crystal, space group, theory, remark, result
La3CoO7, Cmcm, r2SCAN+U, -, nearest-neighbour bond length d(Co–O) 1.86 Å; nearest-neighbour bond length d(La–O) 2.30 Å
LaAgHg, P-6m2, DFT-r2SCAN, -, calculated fundamental gap including spin–orbit effects 0.00 eV
RbTaMoO6, Imma, DFT-r2SCAN, -, calculated E_gap 2.6 eV
Mg4CuAu, "I422, #97", DFT-r2SCAN, "metallic, and in good metals electrons carry most of the heat", electronic heat conductivity λ_e at 300 K by the Wiedemann–Franz–Lorenz law 120 W/m·K; Pugh's ductility index (B/G) 2.68; P-wave velocity V_P 4.32 km/s; transverse sound velocity 2.16 km/s; mean sound velocity v_m 2.42 km/s; Debye temperature θ_D 271 K; lower limit of lattice thermal conductivity 0.68 W/m·K
UNpSbN2, "I4mm, #107", DFT-r2SCAN, -, E_form -1.5 eV per atom
Ba2Ga3Si2, "C2/m, #12", DFT-r2SCAN, -, Ba 5d projected DOS at the Fermi level (states/eV per Ba atom) 0.52; Ga 4s projected DOS at the Fermi level (states/eV per Ga atom) 0.059; Ga 4p projected DOS at the Fermi level (states/eV per Ga atom) 0.34; Si 3p projected DOS at the Fermi level (states/eV per Si atom) 0.23
RbPbInCl4, I4mm, r2SCAN shifted to the HSE06 gap + SOC, -, static index of refraction (electronic only) 1.93; clamped-ion dielectric permittivity ε(∞) 3.73; index of refraction at 589 nm 2.07; Δn (long-wavelength limit) 0.010; optical anisotropy Δn (589 nm) 0.052; direct optical absorption onset E_onset at 1 μm⁻¹ 2.48 eV
Y8C3Se4S, R-3m, DFT-r2SCAN, -, nearest-neighbour bond length d(Y–C) 2.55 Å; nearest-neighbour bond length d(Y–S) 2.72 Å; nearest-neighbour bond length d(Y–Se) 2.82 Å
Ni2NbAl, "Fm-3m, #225", DFT-r2SCAN, -, Ni 3d projected DOS at the Fermi level (states/eV per Ni atom) 0.56; Nb 4d projected DOS at the Fermi level (states/eV per Nb atom) 0.74; Al 3p projected DOS at the Fermi level (states/eV per Al atom) 0.21
BaTaP, P4/nmm, r2SCAN+rVV10, -, electron occupation of the 5p subshell per barium atom 6.0; occupied Ba 5p band center relative to the Fermi level -14.13 eV; electron occupation of the 5d subshell per tantalum atom 4.2; occupied Ta 5d band center relative to the Fermi level -2.40 eV; electron occupation of the 3p subshell per phosphorus atom 4.2; occupied P 3p band center relative to the Fermi level -3.69 eV
PdBi3, Im-3, r2SCAN+rVV10, -, average Bader volume of Pd 21.3 Å^3; average Bader volume of Bi 32.1 Å^3
Sr2SnO4 (strontium orthostannate), "Pbam, #55", DFT-r2SCAN, -, single-crystal elastic constant C11 213 GPa; single-crystal elastic constant C12 91.7 GPa; single-crystal elastic constant C13 54.6 GPa; single-crystal elastic constant C22 166 GPa; single-crystal elastic constant C23 80.1 GPa; single-crystal elastic constant C33 214 GPa